{"formula": "Cs₁₂HfSiTe₂F₁₆", "sg": "P3̄m1, trigonal", "xc": "r2SCAN+rVV10", "enthalpy of formation [eV/atom]": -3.0}
{"formula": "GeRu₃Te₂", "sg": "P6₃/mmc, hexagonal", "xc": "r2SCAN", "enthalpy of formation [eV/atom]": 0.0}
{"formula": "Ti2Ga3N", "sg": "P-3m1", "xc": "r2SCAN+rVV10", "enthalpy of formation [eV/atom]": -0.9}
{"formula": "GeAs₂O₇", "sg": "C2, monoclinic", "xc": "G0W0 with spin-orbit coupling", "calculated band-gap energy [eV]": 5.5}
{"formula": "ScW₂N₄", "sg": "Pnnm, orthorhombic", "case": "(3 1 0) surface", "xc": "r2SCAN", "electron work function [eV]": 4.9}
{"formula": "Li5MgNbN4", "sg": "Pmmn", "xc": "HSE06", "calculated band-gap energy [eV]": 3.9}
{"formula": "Sr₆Bi₂Te₃", "sg": "C2/m, monoclinic", "xc": "r2SCAN+rVV10", "enthalpy of formation [eV/atom]": -1.5}
{"formula": "hexagonal neodymium(III) oxide", "case": "V_O", "xc": "the study of a defect in HSE06 (with r2SCAN's lattice and size correction)", "remark": "4f levels left out", "HSE06 donor charge transition level below the conduction band minimum [eV]": 1.04}
{"formula": "Ca₄CdO₅", "sg": "I4/m, tetragonal", "case": "face: (3 1 0)", "xc": "a search for surface states (r2SCAN)", "calculated band gap at the surface [eV]": 2.81}
{"formula": "hafnium germanate", "sg": "I4₁/a, tetragonal", "xc": "G0W0@r2SCAN, before the exciton", "calculated G₀W₀ quasiparticle gap (excitonic effects neglected) [eV]": 6.90}
{"formula": "HfTaBC", "sg": "Cmcm, orthorhombic", "case": "(1 0 1) surface", "xc": "r2SCAN", "surface energy σ [J/m^2]": 2.4}
{"formula": "NaZn₃GaTeSe₄", "sg": "P2₁2₁2₁, orthorhombic", "xc": "r2SCAN+rVV10", "enthalpy of formation [eV/atom]": -0.8}
{"formula": "AuSeO₃", "sg": "P1̄, triclinic", "xc": "optB86b-vdW", "volume [Å3/atom]": 16}
{"formula": "MgCr5S8", "sg": "I-4m2", "xc": "r2SCAN", "elastic shear modulus [GPa]": 34, "elastic modulus [GPa]": 90}
{"formula": "Li31MnO8SeCl15", "sg": "P2", "xc": "r2SCAN", "remark": "the magnetic order is undecided", "largest atomic magnetic moment [Bohr magnetons]": 3.94, "magnetisation μ0M [T]": 0.08, "magnetic energy difference ΔE = E_other − EFM (lowest-energy other order) [meV per magnetic atom]": 0.0}
{"formula": "Al₂CrTe₄", "sg": "P3̄m1, trigonal", "xc": "r2SCAN+rVV10", "crystallographic density Dx [g/cm3]": 4.88, "E_compound − E_competing phases [meV per atom]": 40, "cohesive energy [eV/atom]": 3.49, "electronic DOS g(EF) [per eV per atom]": 0.30}